Simulation summary

FePdNi2B2 (space group Fmm2); r²SCAN; calculated band gap 0.00 eV
GdPdSb (10-10) surface (space group P63mc), d_slab = 15.8 Å; BEEF-vdW; calculated band gap 0.00 eV
Sr2CaYMg8Pt4 (space group Cm); HSE06; calculated band gap 0.00 eV
Fe2Co (space group P-3m1); MS0; calculated band gap 0.00 eV